DFT results

- SrCa3O4 in R-3m, (11-20)-oriented surface, 6.9 Å thin film: DFT (PBEsol) computed band gap Eg 2.24 eV
- AlPb in C2/m, (1 0 0)-oriented surface, 10.6 Å thin film: DFT (PBE) computed band gap Eg 0.00 eV